Simulation summary

## amorphous InGaZnO4, Zn atom (bonded to 4 O; 2.39 Å from the defect) at interstitial H (charge +1; as a hydroxyl; nearest metals Zn at 2.2 Å, Zn at 2.4 Å, In at 2.5 Å, Ga at 2.7 Å and Ga at 2.8 Å)
HSE06 on r²SCAN geometries results
remark: such values missed their lab check; a learned potential made the glass
zinc-67 quadrupolar coupling C_Q: 31.7 MHz